First-principles data

DFT (PBEsol) predicts that Ta2MgO6 (space group P4_2/mnm, #136) (uniaxial [001] strain of -1.6%) has a mean transverse strain ε_trans of 0.471 %.
r2SCAN meta-GGA gives IrRu5 (space group R32, #155) (uniaxial [11-20] strain of -1%) a mean transverse strain ε_trans of 0.253 %.